Simulation summary

Formula	Space group	Theory	Result
tetragonal MnFe$_3$Pt$_{12}$	P4/mmm	r2SCAN	Mn atomic magnetic moment μ(Mn) -4.11 μ_B
hexagonal YbNi$_5$	P6/mmm	r2SCAN	Yb atomic magnetic moment μ(Yb) 0.40 μ_B
Ti2CoIr	P4/mmm	r2SCAN	Ti atomic magnetic moment μ(Ti) 0.06 μ_B; Co atomic magnetic moment μ(Co) 1.66 μ_B; Ir atomic magnetic moment μ(Ir) 0.09 μ_B
La2CuNpS5	Cmc21	r2SCAN	Np atomic magnetic moment μ(Np) 3.54 μ_B
RbNaPaS3	P21/m	r2SCAN+rVV10	Pa atomic magnetic moment μ(Pa) 0.89 μ_B
VFe5	P4/mmm	r2SCAN	V atomic magnetic moment μ(V) -1.54 μ_B
trigonal PbInNpBr$_6$	P-31c	r2SCAN+U	Np atomic magnetic moment μ(Np) 3.78 μ_B
RbCuAuBr6	P1	r2SCAN+U+rVV10	Cu atomic magnetic moment μ(Cu) 0.46 μ_B
monoclinic Na$_3$U$_2$TiS$_6$	C2/m	r2SCAN	U atomic magnetic moment μ(U) 2.32 μ_B; Ti atomic magnetic moment μ(Ti) 1.25 μ_B
cubic Ba$_4$LaZr$_3$O$_{12}$	Im-3m	r2SCAN	La atomic magnetic moment μ(La) 0.06 μ_B
monoclinic Co$_6$Ni$_3$Ir	P2$_1$/m	r2SCAN	Ir atomic magnetic moment μ(Ir) 0.78 μ_B
monoclinic Mn$_4$FeO$_8$	C2/m	r2SCAN+U	Fe atomic magnetic moment μ(Fe) -3.94 μ_B
triclinic Zr$_{11}$VO$_{24}$	P1	r2SCAN+U	V atomic magnetic moment μ(V) 0.76 μ_B
monoclinic FeCo$_2$	C2/m	r2SCAN	Fe atomic magnetic moment μ(Fe) 2.94 μ_B
YHfSn	P4/nmm	r2SCAN	Hf atomic magnetic moment μ(Hf) 0.07 μ_B
Pu3Br7Cl	P3m1	r2SCAN+rVV10	Pu atomic magnetic moment μ(Pu) 5.02 μ_B
monoclinic TiV$_3$O$_8$	Cc	r2SCAN+U	Ti atomic magnetic moment μ(Ti) 0.05 μ_B
triclinic K$_2$HgAcF$_8$	P-1	r2SCAN	Hg atomic magnetic moment μ(Hg) 0.32 μ_B
Rb₂UBr₆	No. 225	r2SCAN+U	U atomic magnetic moment μ(U) 1.96 μ_B
triclinic C$_{15}$H$_{14}$BrCuN$_3$O$_2$	P-1	r2SCAN+rVV10	Cu atomic magnetic moment μ(Cu) 0.62 μ_B; Br atomic magnetic moment μ(Br) 0.04 μ_B
monoclinic CrPd$_8$Au$_2$	C2/m	r2SCAN	Cr atomic magnetic moment μ(Cr) 3.21 μ_B
V4Mn5Fe	P4/mmm	r2SCAN	Fe atomic magnetic moment μ(Fe) 3.03 μ_B
monoclinic Sr$_2$MnCmO$_6$	P2$_1$/c	r2SCAN+U	Mn atomic magnetic moment μ(Mn) 2.84 μ_B; μ$_{Cm}$ 5.58 μ_B
Cs₃Sr₂US₆	No. 12	r2SCAN+rVV10	U atomic magnetic moment μ(U) 1.21 μ_B